Simulation summary

1. bimolecular surface reaction of MoO2Cl2 and BH2 adsorbates to MoO2Cl and BH2Cl adsorbates on the (321) face of molybdenum: harmonic transition-state theory on optB88-vdW//rev-vdW-DF2 (remark: the same calculation in rev-vdW-DF2 missed its lab check on barriers; only an estimate, as no saddle converged; further bonds break past the saddle) log10 of the forward rate constant in s⁻¹ (200 °C, per site at unit coverages) -3.8, log10 of the forward rate constant in s⁻¹ (300 °C, per site at unit coverages) -0.9, log10 of the forward rate constant in s⁻¹ (400 °C, per site at unit coverages) 1.1, log10 of the backward rate constant in s⁻¹ (300 °C, per site at unit coverages) 6.9
2. InGaZnO4 [P2/m], interstitial Mg, with its cations ordered, in the lowest form on its migration path: r2SCAN (remark: not checked against measurements) relaxation volume (charge +2, Fermi level at the valence band top) 20.2 Å³, relaxation volume (charge +2, Fermi level at the conduction band bottom) 26.5 Å³
3. Mo4 cluster on freestanding monolayer MoS2 with one in 16 top S atoms missing, minimum-energy configuration found, non-reacted with the surface: PBEsol (remark: the same calculation in r2SCAN+rVV10 missed its lab check; rests on an intact structure that is metastable against reacting with the surface) energy per atom relative to the bulk metal 2.31 eV, binding energy per atom against free atoms (positive if bound) 4.81 eV
4. reactant complex of the gas-phase ligand exchange ScCp3 + Al(CH3)3 → Sc(CH3)Cp2 + Al(CH3)2Cp, singlet spin state: r2SCAN-D4//ωB97X-D3(BJ) (remark: not checked against measurements) enthalpy at 298 K relative to the separated reactants -40.5 kJ/mol
5. bare Ru(0001), reaction [C2H3O2]* + HfCl4 → Cl* + [C2H3O2]HfCl3* at a full inhibitor layer of acetic acid (bound by AcOH → C2H3O2* + ½ H2; 7.6 per nm²), less one molecule per cell,, 1.57 nm² cell: optB88-vdW//r2SCAN+rVV10 (remark: not checked against measurements) reaction energy (from the separated reactants to the adsorbed products) -1.57 eV
6. an extra Cu atom in amorphous MgAl2O4, charge +2, mean over cells' lowest sites: r2SCAN (remark: this method missed its lab check; a learned potential made the glass) distance from Cu to its nearest atom 1.95 Å
7. vacancy-compensated Ca-doped Pca2₁ Hf0.5Zr0.5O2, Ca on 6.25% of cation sites and vacancies on 3.12% of O sites, zero external stress, random alloy modelled by one Hf15Zr15Ca2O62 SQS: r2SCAN+rVV10 (remark: not checked against measurements) lattice constant a 5.257 Å, lattice constant b 5.045 Å, lattice constant c 5.103 Å
8. amorphous HfO2 with 6.7 OH/nm², reaction Hf(NMe2)4 → HfC8H24N4(H)* (in which the surface's O-H bond parts, with what it took from the surface in brackets; Hf(NMe2)4 = tetrakis(dimethylamido)hafnium) at a full inhibitor layer of chlorotrimethylsilane (bound by SiMe3Cl + H* → SiC3H9* + HCl; 2.5 per nm²), less one molecule per cell,, 1.19 nm² supercell: rev-vdW-DF2//r2SCAN+rVV10 (remark: not checked against measurements; a product has no bond to the surface, and might desorb; one patch of a glass that a learned potential made) reaction energy (from the separated reactants to the adsorbed products) -0.83 eV